DFT results

Q: What does HSE06 hybrid DFT give for AgZn2AlSe4 in I-42m?
A: The min[E_CB2(k) − E_CB1(k)] for k near the CBM (HSE06, up to 5 eV) is 1.29 eV.